Calculated properties

Task: estimate the vdW-DF3-opt2 result for m-zirconium oxide.
Answer: density 5.80 g/cm³ and energy above competing phases -358 meV/atom
In experiments on it, the density is 5.68 g/cm³ (α).

Q: What does r2SCAN give for B2 F7 Rb1 [C2]?
A: The density is 2.50 g/cm³, the energy above competing phases is 13 meV/atom and the cohesive energy is 5.07 eV/atom.

Task: estimate the r2SCAN+rVV10 result for H1 Rb1 Te1 [R3m].
Answer: density 3.54 g/cm³, energy above competing phases 53 meV/atom and cohesive energy 2.53 eV/atom

Q: What does r2SCAN+rVV10 give for Bi1 Sn1 Te4 [P-3m1]?
A: The density is 6.88 g/cm³, the energy above competing phases is 45 meV/atom, the cohesive energy is 2.84 eV/atom and the states at Fermi level is 0.02 per eV per atom.